crystal & symmetry & method & theoretical absorption onset relative to the band gap [eV] & direct absorption onset at α = 10 μm⁻¹ [eV] & direct absorption coefficient at 589 nm [per μm] & ideal solar cell efficiency η (thickness L = 0.5 μm, direct absorption) [%] \\
\hline
ReAlGe & I4mm & r2SCAN shifted to the HSE06 gap & 0.56 & 2.07 & 11 & 12.2 \\